PBEsol predicts that the BiLaOTe2 (1 1 0) surface in #129 (6.4 Å film) has a surface energy σ of 0.55 J m⁻².
When Cu (Fm-3m) is measured, the mean surface energy is 1.7 J/m² (solid-vapor). PBE predicts that the (110) surface of Cu in Fm-3m (5.1 Å film) has a surface energy σ of 1.95 J m⁻².
PBE predicts that the Al2Mg (0 1 0) surface in #65 (12.6 Å film) has a surface energy σ of 0.77 J m⁻².
PET-OMAD-S (machine-learned potential) predicts that the BInNSb (11-20) surface in #156 (3.6 Å film) has a surface energy σ of 0.36 J m⁻².
revTPSS predicts that the rock-salt CaSe (1 1 0) surface in #225 (4.2 Å film) has a surface energy σ of 0.71 J m⁻².
PBEsol predicts that the α-Ga2O3 (0001) surface in #167 (6.7 Å film) has a surface energy σ of 1.04 J m⁻².
PET-OMat-S (machine-learned potential) gives the NiRuSi (10-10) surface in #189 (5.8 Å film) a surface energy σ of 2.13 J m⁻².
rev-vdW-DF2 gives the HfN2Ti3 (0 1 0) surface in #38 (3.5 Å film) (remark: doubtful: it includes the strain energy of another functional's geometry) a surface energy σ of 2.41 J m⁻².
PET-MAD-S 1.6 (machine-learned potential) predicts that the Bi2La (1 1 0) surface in #64 (9.2 Å film) has a surface energy σ of 0.82 J m⁻².
PET-OMAD-S+D3(BJ) (machine-learned potential) predicts that the cubic GaN (1 1 0) surface (4.8 Å film) has a surface energy σ of 2.35 J m⁻².
EAM (force field) gives the (111) surface of L12 FeNi3 in Pm-3m (4.0 Å film) a surface energy σ of 1.74 J m⁻².
In experiments on Ti (P63/mmc), the mean surface energy is 1.7 J/m². WC predicts that the α-Ti (0001) surface in #194 (6.9 Å film) (remark: doubtful: it includes the strain energy of another functional's geometry) has a surface energy σ of 2.19 J m⁻².
MACE-MPA-0 (machine-learned potential) gives the (001) surface of orthorhombic NiGe in Pnma (5.7 Å film) a surface energy σ of 1.21 J m⁻².
PET-OMat-S (machine-learned potential) gives the PtSn4 (1 1 0) surface in #68 (11.2 Å film) a surface energy σ of 0.52 J m⁻².
When Cr (bcc, Im-3m) is measured, the mean surface energy is 2.2 J/m². ADP (force field) predicts that the bcc Cr (1 1 0) surface (22.1 Å film) has a surface energy σ of 2.20 J m⁻².
PBE predicts that the InS (0 1 0) surface in #58 (5.3 Å film) has a surface energy σ of 0.64 J m⁻².
PBEsol predicts that the AsBe2K2P (11-20) surface in #187 (7.6 Å film) has a surface energy σ of 0.63 J m⁻².
r²SCAN+rVV10 predicts that the FeLiP (1 0 0) surface in #129 (3.7 Å film) (remark: doubtful: it includes the strain energy of another functional's geometry) has a surface energy σ of 1.85 J m⁻².
SevenNet-0 (machine-learned potential) predicts that the Al2GeSiY2 (0 1 0) surface in #38 (8.0 Å film) has a surface energy σ of 1.05 J m⁻².
r2SCAN gives the (11-20) surface of Ga2Al3As5 in Cm (8.0 Å film) a surface energy σ of 0.80 J m⁻².
vdW-DF-cx predicts that the Ni3Sb2Sn2 (0 0 1) surface in #12 (15.3 Å film) (remark: doubtful: it includes the strain energy of another functional's geometry) has a surface energy σ of 1.09 J m⁻².
revPBE gives the O5TiW (1 0 0) surface in #31 (7.6 Å film) (remark: doubtful: it includes the strain energy of another functional's geometry) a surface energy σ of 0.35 J m⁻².
PBEsol gives the AlAsIn2Sb2 (11-20) surface in #156 (6.6 Å film) a surface energy σ of 0.54 J m⁻².
bond-order (force field) predicts that the wurtzite CdSe (10-10) surface in #186 (14.9 Å film) has a surface energy σ of 0.64 J m⁻².
LDA predicts that the (110) surface of InAlN2 in I-42d (10.0 Å film) (remark: doubtful: it includes the strain energy of another functional's geometry) has a surface energy σ of 2.07 J m⁻².
PBE predicts that the (110) surface of GeSiO4 in I41md (4.4 Å film) has a surface energy σ of 0.76 J m⁻².
PBE predicts that the CoSSb (0 0 1) surface in #198 (5.8 Å film) has a surface energy σ of 0.70 J m⁻².
rev-vdW-DF2 gives the CN2Ta3 (0 1 0) surface in #38 (4.6 Å film) (remark: doubtful: it includes the strain energy of another functional's geometry) a surface energy σ of 3.68 J m⁻².
PBEsol predicts that the MoSi2-type AlAu2 (0 0 1) surface (13.1 Å film) has a surface energy σ of 1.44 J m⁻².
PET-MAD-S 1.6 (machine-learned potential) predicts that the H4HfTi (11-20) surface in #166 (8.2 Å film) has a surface energy σ of 1.79 J m⁻².
SevenNet-0 (machine-learned potential) predicts that a (1 0 0) slab of matlockite (ClFPb) (4.0 Å film) has a surface energy σ of 0.13 J m⁻².
CHGNet 0.3.0 (machine-learned potential) predicts that the CdTe3Zn2 (11-20) surface in #156 (4.5 Å film) has a surface energy σ of 0.07 J m⁻².